First-principles data

Crystal & System & Functional & Remark & Atomic s spin population ρs in the PAW sphere [electrons] & p-orbital spin population in the atom's PAW sphere [electrons] & Spin-up minus spin-down d occupation in the atom's PAW sphere [electrons] \\
\hline
low-density amorphous InGaZnO₄ (5.53 g/cm³) & In atom (neighbours O at 2.05, 2.08, 2.11, 2.16 and 2.22 Å; nearest metal Ga at 3.00 Å; 5.55 Å from the defect) at an O vacancy (charge +1; the missing O was bonded to 2 In and 1 Ga; nearest metals In at 2.0 Å, In at 2.2 Å, Ga at 2.8 Å, Zn at 3.8 Å and Zn at 4.0 Å) & HSE06 on r2SCAN geometries & a learned potential made the glass; this form is never the stable one in HSE06 & 0.001 & 0.001 & 0.001 \\